DFT results

Q: What does DFT (r2SCAN) give for Ni<sub>5</sub>GeP [P4/mmm]?
A: The 3p-projected electron count per P site in the occupied bands is 3.9 and the P 3p-band center vs. E<sub>F</sub> (occupied states) is -6.05 eV.

Task: estimate the DFT (r2SCAN) result for Ca3Pu2TaN6 [C2/m].
Answer: 2p-projected electron count per N site in the occupied bands 4.2 and N 2p-band center vs. E<sub>F</sub> (occupied states) -3.47 eV